PBEsol run on Si2C3 (space group R3m), at 12 GPa finished: density of electronic states g(E) within roughly 0.2 eV on either side of the Fermi level = 0.055 states/eV per atom
SCAN run on niccolite (NiAs) finished: density of electronic states g(E) within roughly 0.2 eV on either side of the Fermi level = 0.505 states/eV per atom, ⟨v_F⟩ = 5.896 10⁵ m/s
revTPSS run on SrCaPb2S6 (space group I-42m, #121) (remark: doubtful) finished: density of electronic states g(E) within roughly 0.2 eV on either side of the Fermi level = 0.068 states/eV per atom
PBE run on half-Heusler IrMnSb, (111) biaxial strain, ε_∥ = +2.25%, ε_⊥ = 0 finished: density of electronic states g(E) within roughly 0.2 eV on either side of the Fermi level = 0.625 states/eV per atom, ⟨v_F⟩ = 4.270 10⁵ m/s, spin polarization near E_F = 15.44 %, highest spin magnetic moment among all atomic sites = 4.079 μ_B, strain energy E_s = 15.79 meV atom⁻¹, mean in-plane stress σ_∥ (positive = tensile) = 5.463 GPa
LDA run on TiAl2 (space group I4/mmm) finished: density of electronic states g(E) within roughly 0.2 eV on either side of the Fermi level = 0.492 states/eV per atom, ⟨v_F⟩ = 4.632 10⁵ m/s
WC run on MoAg (space group P4/nmm, #129), in the ZrAg lattice finished: density of electronic states g(E) within roughly 0.2 eV on either side of the Fermi level = 0.962 states/eV per atom, ⟨v_F⟩ = 3.592 10⁵ m/s
PBEsol run on Ti2CN (space group P4/mmm, #123) finished: density of electronic states g(E) within roughly 0.2 eV on either side of the Fermi level = 0.305 states/eV per atom, ⟨v_F⟩ = 6.111 10⁵ m/s
PBE run on LuYCo4 (space group F-43m, #216), spin polarization neglected finished: density of electronic states g(E) within roughly 0.2 eV on either side of the Fermi level = 1.323 states/eV per atom, ΔE vs. the FM-initialized calculation = 40.57 meV per Co atom
r2SCAN+rVV10 run on Cu2CdSnO4 (space group P4mm, #99) finished: density of electronic states g(E) within roughly 0.2 eV on either side of the Fermi level = 0.276 states/eV per atom, spin polarization near E_F = -21.77 %
PBE run on MnFePd6 (space group Fm-3m, #225), under biaxial strain of +1.5% in the (001) plane finished: density of electronic states g(E) within roughly 0.2 eV on either side of the Fermi level = 0.762 states/eV per atom, highest spin magnetic moment among all atomic sites = 3.768 μ_B
PBE run on SnReS2Se2 (space group P3m1, #156) finished: density of electronic states g(E) within roughly 0.2 eV on either side of the Fermi level = 0.409 states/eV per atom, spin polarization near E_F = 62.05 %, highest spin magnetic moment among all atomic sites = 0.938 μ_B
PBEsol run on PtCaO2 (space group R-3m, #166) finished: density of electronic states g(E) within roughly 0.2 eV on either side of the Fermi level = 1.559 states/eV per atom, ⟨v_F⟩ = 1.774 10⁵ m/s, unscreened plasma energy averaged over polarisation directions = 4.173 eV, ħω_p,ab = 4.336 eV, bare c-axis plasma frequency ω_p,c = 3.827 eV, bulk resistivity × MFP, directional mean = 8.808 10⁻¹⁶ Ω m²
PBE+D3(BJ) run on SnTaS4 (space group P3m1, #156) finished: density of electronic states g(E) within roughly 0.2 eV on either side of the Fermi level = 0.323 states/eV per atom
r²SCAN run on TiTaCN (space group R3m, #160), in the TiWCN lattice finished: density of electronic states g(E) within roughly 0.2 eV on either side of the Fermi level = 0.311 states/eV per atom, ⟨v_F⟩ = 7.105 10⁵ m/s
LDA run on Hf2V2WMo (space group C2/m, #12) finished: density of electronic states g(E) within roughly 0.2 eV on either side of the Fermi level = 1.138 states/eV per atom
PBE run on NbMoAs2 (space group P-6m2, #187) finished: density of electronic states g(E) within roughly 0.2 eV on either side of the Fermi level = 0.705 states/eV per atom
LDA run on Fe2TeSe (space group R-3m, #166) (remark: doubtful) finished: density of electronic states g(E) within roughly 0.2 eV on either side of the Fermi level = 1.215 states/eV per atom, ⟨v_F⟩ = 2.246 10⁵ m/s
r2SCAN+rVV10 run on Hg2AuBi (space group F-43m, #216) (remark: doubtful: the k-mesh, or the interpolation on it, may be too coarse) finished: density of electronic states g(E) within roughly 0.2 eV on either side of the Fermi level = 0.518 states/eV per atom, ⟨v_F⟩ = 8.163 10⁵ m/s
r²SCAN run on FeNiB2 (space group P21/m) finished: density of electronic states g(E) within roughly 0.2 eV on either side of the Fermi level = 0.322 states/eV per atom
r²SCAN run on TiWSi4 (space group Amm2, #38) finished: density of electronic states g(E) within roughly 0.2 eV on either side of the Fermi level = 0.523 states/eV per atom
PBEsol run on MoNbN (space group P3m1, #156) finished: density of electronic states g(E) within roughly 0.2 eV on either side of the Fermi level = 0.618 states/eV per atom, ⟨v_F⟩ = 5.476 10⁵ m/s
PBEsol run on MnFeCo3Ni3 (space group P4mm), +1.5% biaxial strain in the (001) plane finished: density of electronic states g(E) within roughly 0.2 eV on either side of the Fermi level = 1.179 states/eV per atom, spin polarization near E_F = -2.96 %, highest spin magnetic moment among all atomic sites = 2.652 μ_B, strain energy E_s = 3.432 meV atom⁻¹, mean in-plane stress σ_∥ (positive = tensile) = 3.618 GPa
PBEsol run on RbLiAu2 (space group P4/mmm, #123), 8 GPa finished: density of electronic states g(E) within roughly 0.2 eV on either side of the Fermi level = 0.237 states/eV per atom
LDA run on CuSn3O4 (space group P4mm, #99), under biaxial strain of +1% in the (001) plane finished: density of electronic states g(E) within roughly 0.2 eV on either side of the Fermi level = 0.230 states/eV per atom